Simulation summary

We ran rev-vdW-DF2 on the (11-20) surface of CoNiSi4 (space group R-3m) (7.5 Å film) and found that its mean density of states in a window of roughly ±0.2 eV centred on E$_{F}$ is 0.390 states/eV per atom.

We ran r2SCAN on the (11$\bar{2}$0) Cd$_{2}$AsCl surface (space group R3m, #160) (4.4 Å thick) (remark: doubtful: it includes the strain energy of another functional's geometry) and found that its surface formation energy is 0.17 J/m2.

We ran MACE-MPA-0+D3(BJ) (machine-learned potential) on a neutral Si vacancy (site 2 of 2) in HfZrSi2O8 (space group Pm) (24-atom cell, from the pure elements) and found that its formation enthalpy is 12.94 eV.

When ordered Al$_{0.75}$Ga$_{0.25}$N (space group P$\bar{4}$3m, #215) is calculated with PW91 (remark: doubtful: it includes the strain energy of another functional's geometry), the ΔE$_{mix}$ vs. F$\bar{4}$3m GaN and F$\bar{4}$3m AlN is 0.918 meV atom⁻¹.

We ran MACE-MPA-0 (machine-learned potential) on aluminum-site cadmium in ordered AlAs$_{0.5}$P$_{0.5}$ (space group P$\bar{4}$m2, #115) (1 of 16 replaced) and found that its substitutional energy is 1.25 eV.

We ran PBE+D3(BJ) on a 2D slab of NbSeSBr2 (space group No. 2) (2 layers thick) and found that its EA is 3.81 eV.

We ran MACE-MPA-0 (machine-learned potential) on In at the Ge position (next to 3 S and 3 Se) in Ge3SSeTe (space group No. 156) (1 of 12 replaced) and found that its substitutional energy is -0.38 eV.

When InGaSSe (space group R3m) is calculated with PBE+D3(BJ), the calculated minimum vertical band gap is 0.733 eV.

We ran LDA (VWN) on MgZnO2 (space group P4/mmm) (remark: doubtful: it includes the strain energy of another functional's geometry) and found that its ΔE$_{mix}$ vs. Fm$\bar{3}$m ZnO and Fm$\bar{3}$m MgO is -8.618 meV atom⁻¹.

We ran HSE06@PBE on Li$_{2}$HCl (space group R$\bar{3}$m, #166) and found that its calculated minimum vertical band gap is 5.124 eV.

We ran PBE on germanium-site gallium in WGeSi (space group I4mm, #107) (1 of 9 replaced) and found that its substitutional energy is -0.19 eV.

We ran PBEsol on neutral interstitial carbon in Ti$_{2}$InC (space group P6$_{3}$/mmc, #194) (supercell of 32 atoms) and found that its displacement d$_{max}$ of the most displaced host atom is 0.179 Å.